{"compound": "1L-MoSi2N4/Os(10-10)", "method": "r2SCAN+rVV10", "W_ad (unrelaxed) [J m⁻²]": 0.526, "equilibrium interlayer distance d_eq [Å]": 2.982, "contact work function [eV]": 5.166, "vacuum level with the sheet relative to that without it [eV]": -1.155}
{"compound": "1L-MoSi2N4/PdTe2", "method": "r2SCAN+rVV10", "W_ad (unrelaxed) [J m⁻²]": 0.275, "equilibrium interlayer distance d_eq [Å]": 3.524, "contact work function [eV]": 4.798, "vacuum level with the sheet relative to that without it [eV]": -0.212}
{"compound": "1L-MoSSe (Se side down)/As(0001)", "method": "r2SCAN+rVV10", "W_ad (unrelaxed) [J m⁻²]": 0.270, "equilibrium interlayer distance d_eq [Å]": 3.471, "contact work function [eV]": 4.358, "vacuum level with the sheet relative to that without it [eV]": 0.699}
{"compound": "monolayer BiOI on VTe2", "method": "r2SCAN+rVV10", "W_ad (unrelaxed) [J m⁻²]": 0.230, "equilibrium interlayer distance d_eq [Å]": 3.776, "contact work function [eV]": 4.818, "vacuum level with the sheet relative to that without it [eV]": -0.051}